Cd3NpO6 [R-3] by r²SCAN+U => shortest Np–O bond length 2.07 Å, shortest Cd–O bond length 2.22 Å
TlSi3BO8 [P-1] by r2SCAN meta-GGA => shortest B–O bond length 1.46 Å, shortest Si–O bond length 1.59 Å, shortest Tl–O bond length 2.86 Å
W5Cr [Cmmm] by r2SCAN meta-GGA => shortest W–Cr bond length 2.66 Å, W–W nearest-neighbor distance 2.69 Å
KNaNbOF5 [P4/nmm] by r2SCAN meta-GGA => shortest Nb–O bond length 1.72 Å, shortest Nb–F bond length 1.96 Å, shortest Na–O bond length 2.28 Å, shortest K–F bond length 2.84 Å
BaPd3Al5 [Cmcm] by r2SCAN meta-GGA => shortest Pd–Al bond length 2.46 Å, shortest Ba–Pd bond length 3.52 Å
TiPd2Au4 [C2/m] by r2SCAN meta-GGA => shortest Ti–Pd bond length 2.76 Å, Au–Au nearest-neighbor distance 2.77 Å, shortest Pd–Au bond length 2.81 Å
BaSr2Ag2 [P4/mbm] by r2SCAN meta-GGA => Ag–Ag nearest-neighbor distance 2.85 Å, shortest Sr–Ag bond length 3.45 Å, shortest Ba–Ag bond length 3.46 Å
Mg8ZnIn5 [I-4] by r2SCAN meta-GGA => shortest Mg–Zn bond length 2.69 Å, shortest Mg–In bond length 2.90 Å
FePd12Ag3 [P4/mmm] by r2SCAN meta-GGA => shortest Fe–Pd bond length 2.69 Å, Pd–Pd nearest-neighbor distance 2.69 Å, shortest Pd–Ag bond length 2.79 Å
Rb4RhSbCl12 [P4/mmm] by r²SCAN+rVV10 => shortest Rh–Cl bond length 2.36 Å, shortest Sb–Cl bond length 2.39 Å, shortest Rb–Cl bond length 3.32 Å
GeP2 [Pbam] by r²SCAN+rVV10 => P–P nearest-neighbor distance 2.28 Å, shortest Ge–P bond length 2.31 Å
KTl3F6 [P2_1/c] by r2SCAN meta-GGA => shortest Tl–F bond length 2.17 Å, shortest K–F bond length 2.60 Å